{"formula": "silver zinc phosphate", "sg": "I-4", "case": "(100) slab, film thickness 12.8 Å", "xc": "hybrid DFT (HSE06)", "conduction band minimum below the vacuum level [eV]": 4.23}
{"formula": "Sn3S4Se2", "case": "neutral Vac_Sn center in a sheet, supercell of 36 atoms", "xc": "MS-PBEl", "remark": "doubtful", "conduction band minimum below the vacuum level [eV]": 4.87}
{"formula": "Y2S2Se", "sg": "Immm", "case": "(010) slab, film thickness 10.7 Å", "xc": "HSEsol", "conduction band minimum below the vacuum level [eV]": 3.51}
{"formula": "In4S2Se3Te", "case": "neutral Te-on-S antisite (site 1 of 2) in a sheet, 20-atom cell", "xc": "PBEsol+D3", "remark": "doubtful", "conduction band minimum below the vacuum level [eV]": 5.24}
{"formula": "Cd2Zn3S2Se3", "sg": "Imm2", "case": "(100) slab, film thickness 8.0 Å", "xc": "HISS", "conduction band minimum below the vacuum level [eV]": 3.64}
{"formula": "InAl2As3", "sg": "Pmn21", "case": "(100) slab, film thickness 4.1 Å", "xc": "MS0", "conduction band minimum below the vacuum level [eV]": 3.57}
{"formula": "CaHgBr2", "sg": "R-3m", "case": "(11-20) surface, 10.4 Å film", "xc": "DFT (r2SCAN)", "conduction band minimum below the vacuum level [eV]": 2.41}
{"formula": "Bi2Se2Te", "case": "S_Se center (3-fold site) in a sheet, 12.5% S doping", "xc": "BLYP", "remark": "doubtful", "conduction band minimum below the vacuum level [eV]": 4.07}
{"formula": "Fr2MoOCl5", "sg": "I4mm", "case": "(100) slab, film thickness 10.9 Å", "xc": "HSEsol", "conduction band minimum below the vacuum level [eV]": 4.22}
{"formula": "Pb3Sn3S2Se4", "sg": "P-3m1", "case": "(10-10) slab, film thickness 10.9 Å", "xc": "HISS", "conduction band minimum below the vacuum level [eV]": 4.02}
{"formula": "antifluorite dilithium sulfide", "sg": "Fm-3m", "case": "(110) slab, film thickness 16.0 Å", "xc": "WC", "conduction band minimum below the vacuum level [eV]": 1.98}
{"formula": "Ga4TeSeS2", "sg": "Pm", "case": "isolated sheet, layer count 3", "xc": "rVV10", "remark": "doubtful", "conduction band minimum below the vacuum level [eV]": 4.26}
{"formula": "RuTlF6", "sg": "R-3m", "case": "(11-20) slab, film thickness 11.5 Å", "xc": "optPBE-vdW", "conduction band minimum below the vacuum level [eV]": 7.29}
{"formula": "ZrNiGe", "sg": "Pnma", "case": "(010) slab, film thickness 3.9 Å", "xc": "hybrid DFT (HSE06)", "remark": "doubtful", "conduction band minimum below the vacuum level [eV]": 4.21}
{"formula": "SnGeSSe", "sg": "Pmmn", "case": "(100) surface, 8.0 Å film", "xc": "DFT (r2SCAN)", "conduction band minimum below the vacuum level [eV]": 3.84}
{"formula": "CaLaCuTe3", "sg": "P21/m", "case": "(001) slab, film thickness 9.6 Å", "xc": "vdW-DF", "conduction band minimum below the vacuum level [eV]": 3.63}